According to r2SCAN+rVV10//rev-vdW-DF2, Co(cyclo[CCHCHCHCH])(CO)2 adsorbed on Si-terminated CoSi2(111) precovered with 1.3 Co(Cp) per nm² (1.49 nm² cell) (remark: the same calculation in rev-vdW-DF2 missed its lab check on clean surfaces) has a formation energy (against Co(s), CH4(g), H2O(g) and H2(g)) of 10.02 eV.
At the ωB97M-V/SMD//B3LYP-D4 level, the reaction of CH3C(O)OOH with Si(OH)(SiH3)3 in water to give CH3COOH and Si(OH)(SiH3)2(OSiH3) (undissociated molecules at 1 mol/L in pure water, no explicit solvent) (remark: checked against only a few measurements) shows a Gibbs energy of reaction at 25 °C of -520.6 kJ/mol and an electronic energy of reaction of -527.3 kJ/mol.